{"formula": "H adsorbed on clean Nb(110), coverage 3.3 nm⁻²", "case": "0.92 nm² surface cell", "xc": "r2SCAN+rVV10", "number of broken back bonds per cell": 0}
{"formula": "AlN(0001) with 0.75 F per top-layer Al atom", "case": "C atom (in C2H5Zn; bonded to 2 H, C and Zn) of reacted ZnEt2 (split into C2H5Zn (on F) and C2H5 (on Al)), areal coverage of 1.00 per square nanometer", "xc": "r2SCAN+rVV10", "remark": "the slab has an unscreened polarization field; other products may be lower", "length of the C–H bond [angstrom]": 1.09, "internuclear distance of the carbon-carbon bond [angstrom]": 1.53, "length of the C–Zn bond [angstrom]": 1.92, "Δz above the uppermost heavy atom of the adsorbate-free surface [angstrom]": 3.1}
{"formula": "adsorbate-free Ir(111)", "case": "Zr atom (bonded to 4 N, and to 2 Ir of the surface) of intact adsorbed Zr(NEtMe)4, areal coverage of 0.63 per square nanometer", "xc": "r2SCAN+rVV10", "shortest Zr–N bond length [angstrom]": 2.06, "d_max(Zr–N) [angstrom]": 2.42, "minimum Zr–Ir bond distance to the substrate [angstrom]": 2.87, "d_max(Zr–Ir_surf) [angstrom]": 2.98, "Δz above the uppermost heavy atom of the adsorbate-free surface [angstrom]": 2.6}
{"formula": "amorphous InGaZnO4 surface carrying 6.9 × 10¹⁴ OH/cm²", "case": "band of the O-H stretch of hydrogen-bonded OH bonded to Mo (one mode per cell) at the reacting site after the step O-MoO2Cl* + H2O → O-MoO2(OH)* + HCl (earlier: MoO2Cl2 binds at O-H and loses Cl as HCl), cell area 1.2 nm²", "xc": "r2SCAN+rVV10", "remark": "not checked against measurements; one small patch, and a learned potential made the glass; the product may have lower forms", "infrared intensity I_⊥ (per cell, field perpendicular to the surface plane) [km/mol]": 78}
{"formula": "gaseous ZrCl2(OMe)2", "case": "name: dichlorodimethoxozirconium", "xc": "G0W0@ωB97X-D3(BJ)//ωB97X-D3(BJ)", "remark": "not checked against measurements", "electron binding energy of occupied level 13, numbered downward from the highest with degenerate levels taken together [eV]": 38.1}
{"formula": "α-Al2O3", "sg": "R-3c", "case": "yttrium–yttrium defect pair (Y_{Al}–Y_{Al}), charge -1, spin 1/2, about C1 symmetry, nucleus: O with 4 Al at 1.91 to 2.06 Å, 3.05 Å from the atom with the most spin", "xc": "r2SCAN on HSE06 geometries", "¹⁷O NQCC [MHz]": 1.37, "N↑ − N↓ in the atom's Voronoi cell [electrons]": 0.017}
{"formula": "amorphous multicomponent oxide with In, Ga and Zn cations in a mole ratio of 5:1:6", "case": "O atom (bonded to 1 In and 2 Zn; 3.54 Å from the defect) at interstitial H (charge +1; as a hydroxyl; nearest metals In at 2.6 Å, In at 2.6 Å, Zn at 2.7 Å, Zn at 2.7 Å and In at 3.0 Å)", "xc": "r2SCAN", "remark": "not checked against measurements; a learned potential made the glass; without the cell's charged background, about 0.2 eV higher per unit of positive charge; with the core hole its sign may differ", "initial-state ΔBE(O 1s) vs. the O mean in the defect-free film [eV]": -0.56, "O 1s binding energy shift without final-state effects, relative to the same atom in the absence of the defect [eV]": -0.24}
{"formula": "NbAl3", "sg": "I4/mmm", "case": "palladium diffusion by exchange with a vacancy, Al-site substitutional–vacancy pair, vacancy also on the Al site", "xc": "r2SCAN", "remark": "this method missed its lab check", "extrinsic diffusion activation energy (fixed vacancy concentration) [eV]": 2.18}
{"formula": "reconstructed bare monoclinic HfO2(001) with O then replaced by 2 Cl at 2.8 per nm²", "case": "recoil ejection of HfCl from the surface, kick away from the surface along its normal, on HfCl as a whole incl. bridging ligands, 4 Hf-O, 1 Hf-Cl and 1 Cl-Hf anchoring bonds, Hf 3.39 Å below the topmost atom, 1.06 nm² cell, 0 K", "xc": "r2SCAN molecular dynamics", "remark": "not checked against measurements", "estimated kinetic energy of outward center-of-mass motion of escaped HfCl2O for a recoil of 29.64 eV [eV]": 14.03}
{"formula": "a-InZnO (In:Zn = 2:1)", "case": "O atom (bonded to 3 In and 1 Zn; 3.10 Å from the defect) at interstitial H (charge -1; as H on metal; nearest metals Zn at 2.0 Å, In at 2.0 Å, Zn at 2.0 Å, Zn at 2.3 Å and Zn at 3.1 Å)", "xc": "HSE06 on r2SCAN geometries", "remark": "such values missed their lab check; a learned potential made the glass; it may ionize in a larger cell; usually not the lowest form at this charge", "¹⁷O quadrupolar coupling constant C_Q [MHz]": 1.66}
{"formula": "cubic La2O3", "sg": "Ia-3", "case": "interstitial Pd", "xc": "DD-RSH-CAM", "shortest Pd–O separation, defect charge +4 [angstrom]": 2.02, "shortest Pd–O separation, defect charge +2 [angstrom]": 2.06, "shortest Pd–O separation, defect charge +1 [angstrom]": 2.32, "shortest Pd–O separation, defect charge 0 [angstrom]": 2.05, "shortest Pd–La separation, defect charge -3 [angstrom]": 2.70, "shortest Pd–La separation, defect charge -4 [angstrom]": 2.70}
{"formula": "AlCl2(H2O)-NH2 in water", "case": "starting species, no attack yet on the dash-marked bond", "xc": "B3LYP-D4/C-PCM", "Al–N distance to the leaving group [angstrom]": 1.938}
{"formula": "amorphous In-Ga-Zn oxide (In:Ga:Zn = 1:4:1)", "case": "O atom (bonded to 1 Ga and 2 Zn; 2.73 Å from the defect) at an O vacancy (charge +2; the missing O was bonded to 2 Ga and 1 Zn; nearest metals Ga at 2.3 Å, Zn at 2.4 Å, Ga at 2.6 Å, Ga at 3.5 Å and Ga at 3.6 Å)", "xc": "LAK on r2SCAN geometries", "remark": "such values missed their lab check; a learned potential made the glass", "¹⁷O quadrupolar coupling constant C_Q [MHz]": 4.80}
{"formula": "amorphous multicomponent oxide with In, Ga and Zn cations in a mole ratio of 1:2:1", "case": "O atom (bonded to 1 In and 2 Ga; 2.88 Å from the defect) at an O vacancy holding two H (charge 0; as two H on metals; the missing O was bonded to 2 Ga and 1 Zn; nearest metals Ga at 1.7 Å, Zn at 2.6 Å, Ga at 2.6 Å, Ga at 3.1 Å and Ga at 3.1 Å)", "xc": "LAK on r2SCAN geometries", "remark": "such values missed their lab check; a learned potential made the glass; includes a lasting rearrangement of the glass", "¹⁷O quadrupolar coupling constant C_Q [MHz]": 4.72}
{"formula": "Ti2N", "sg": "P42/mnm", "case": "S_{i} migration, parallel to [001], the direction of highest diffusivity, in 1 bar H2S + 1 bar H2, treated as a dilute solid solution with no compound phases, at equilibrium S replaces one N and pushes it off its site", "xc": "RPBE + harmonic transition-state theory on rescaled r2SCAN geometries and vibrations", "remark": "not checked against measurements; the lowest interstitial has a host atom off its site, which may take a high barrier to reach; in the undisturbed crystal it would dissolve less, bind to vacancies more strongly and perhaps move faster; one saddle of the network is mostly a move of host atoms, with an assumed prefactor; reaching this path from the most stable site may cost more", "log10 permeability in atoms/(m·s) at 100 °C": 4.1, "log10 permeability in atoms/(m·s) at 400 °C": 10.8, "log10 permeability in atoms/(m·s) at 800 °C": 14.0}
{"formula": "N_O close to the interface of the a-SiO2/a-InGaZnO4 heterostructure, model no. 2", "case": "distance from interface 1 into the amorphous InGaZnO4: 3.5 Å", "xc": "HSE06", "remark": "one site in one model; a metastable level; the glass itself may hold the carrier; this method missed its lab check", "E_t − E_v (0/-1), a-InGaZnO4 [eV]": 0.97}
{"formula": "periodic bulk crystal of AgCl", "sg": "Fm-3m", "case": "etch reaction AgCl(s) + H(Me2amd)(g) → Ag(Me2amd)(g) + HCl(g) (Me2amd = N,N'-dimethylacetamidinate)", "xc": "RPBE//r2SCAN+rVV10", "remark": "only r2SCAN+rVV10 has a lab check's verdict", "energy of the overall reaction per atom removed [eV]": 2.19}
{"formula": "gaseous SiH(OMe)2", "case": "name: hydridodimethoxosilicon", "xc": "G0W0@ωB97X-D3(BJ)//ωB97X-D3(BJ)", "remark": "not checked against measurements", "electron binding energy of occupied level 13, numbered downward from the highest with degenerate levels taken together [eV]": 16.1, "electron binding energy of occupied level 14, numbered downward from the highest with degenerate levels taken together [eV]": 16.6, "electron binding energy of occupied level 15, numbered downward from the highest with degenerate levels taken together [eV]": 18.1, "electron binding energy of occupied level 16, numbered downward from the highest with degenerate levels taken together [eV]": 22.8, "electron binding energy of occupied level 17, numbered downward from the highest with degenerate levels taken together [eV]": 31.2, "electron binding energy of occupied level 18, numbered downward from the highest with degenerate levels taken together [eV]": 31.7}
{"formula": "gas-phase proton-transfer reaction Al(CH3)F2 + HF → AlF3 + CH4", "xc": "transition-state theory with Eckart tunneling on PBE0-D3(BJ)//ωB97X-D3(BJ)", "remark": "the same calculation in ωB97M-V missed its lab check on rates; overstated, as the saddle lies below the reactants", "log10(k_∞/cm³ molecule⁻¹ s⁻¹) at 100 °C": -10.0, "log10(k_∞/cm³ molecule⁻¹ s⁻¹) at 200 °C": -10.6, "log10(k_∞/cm³ molecule⁻¹ s⁻¹) at 300 °C": -11.0, "log10(k_∞/cm³ molecule⁻¹ s⁻¹) at 400 °C": -11.2}
{"formula": "ZnEt2 adsorbed on bare Re(0001)", "case": "coverage 0.95 per nm², reacted: split into ZnC2H5 (on Re) and C2H5 (on Re), 1 Zn-C bond opened", "xc": "vdW-DF2", "remark": "the same calculation in r2SCAN+rVV10 missed its lab check", "reactive adsorption energy relative to the gas-phase molecule (negative = exothermic) [eV]": -1.30}
{"formula": "amorphous multicomponent oxide with In, Ga and Zn cations in a mole ratio of 2:1:3", "case": "O atom (bonded to 1 In and 2 Zn; 3.87 Å from the defect) at an O vacancy holding one H (charge +1; as H on metal; the missing O was bonded to 3 In; nearest metals In at 2.1 Å, In at 2.2 Å, In at 2.6 Å, Ga at 2.7 Å and Ga at 3.2 Å)", "xc": "LAK on r2SCAN geometries", "remark": "such values missed their lab check; a learned potential made the glass", "¹⁷O quadrupolar coupling constant C_Q [MHz]": 3.51}
{"formula": "Ge(110) covered by 1 ML F (one per top Ge atom)", "case": "etch step (*Ge)GeF3 + H(g) → *Ge• + GeHF3(g) (H• breaking the last Ge-Ge back bond; once the site has reacted with 2 F2), 1.36 nm² surface cell", "xc": "RPBE//r2SCAN+rVV10", "remark": "not checked against measurements", "adsorption energy before reaction (negative if bound) [eV]": 0.04}
{"formula": "adsorbate-free cubic-phase TaN(100) with structural distortion", "case": "surface N atom (bonded to 4 Ta, and to Si of the adsorbate; 0.4 Å above the adsorbate-free surface's top heavy atom) beside reacted SiMe3(OMe) (split into C3H9Si (on N) and CH3O (on Ta)), areal coverage of 0.65 per square nanometer", "xc": "r2SCAN ΔSCF on r2SCAN+rVV10 geometries", "remark": "its lab check passed, but had no case like this; the thin slab distorts; the surface is metastable, as it has a lower form; the slab is probably too thin, so it may be 0.4 eV off; other products may be lower", "N 1s core-level binding energy (CLBE, Fermi-level reference, aligned to one measured peak) [eV]": 398.01, "N 1s binding energy shift relative to the substrate peak [eV]": -0.42, "N 1s CLS in the initial-state approximation, relative to the substrate peak [eV]": -0.75, "screening component of the substrate-referenced nitrogen 1s binding-energy shift [eV]": 0.33}
{"formula": "Si(110), with one H on each top Si atom", "case": "etch step (*Si)(*SiH)2SiI + HI(g) → (*Si)(*SiH)SiI2 + *SiH2 (HI breaking the Si-Si chain bond), 1.25 nm² cell", "xc": "HSE06-D3(BJ)//r2SCAN+rVV10", "remark": "its k-points omit Γ, so the gap may be too wide", "computed E_g of the thin slab before reaction, surface states included [eV]": 2.50, "pre-reaction highest occupied energy level of the slab with respect to vacuum [eV]": -5.71, "lowest unoccupied level of the slab relative to the vacuum level before reaction [eV]": -3.20, "computed band gap of the thin slab with adsorbed products, including surface states [eV]": 2.01}